{"compound": "RuF5* + Zn* → RuF4* + ZnF* step on the (0001) surface of Ru", "method": "harmonic transition-state theory on r2SCAN+rVV10//rev-vdW-DF2", "remark": "the same calculation in rev-vdW-DF2 missed its lab check on barriers; the saddle is only one stage's, and another may be higher; DFT didn't follow the whole path", "log10 of the site-normalized forward rate constant in s⁻¹ at unit coverages, 200 °C": 12.3, "log10 of the site-normalized forward rate constant in s⁻¹ at unit coverages, 300 °C": 12.4, "log10 of the site-normalized forward rate constant in s⁻¹ at unit coverages, 400 °C": 12.5, "log10 of the backward rate constant in site⁻¹ s⁻¹ at 300 °C and unit coverages": 6.4}
{"compound": "the reaction (CH3)3CN* → CH3C(CH2)(CH3)N* + H* on Mo(321)", "method": "harmonic transition-state theory on rev-vdW-DF2", "remark": "this method missed its lab check on barriers", "log10 kf(200 °C) in s⁻¹": 5.2, "log10 kf(300 °C) in s⁻¹": 6.4, "log10 kf(400 °C) in s⁻¹": 7.2, "log10 of the backward rate constant in site⁻¹ s⁻¹ at 300 °C and unit coverages": -0.1}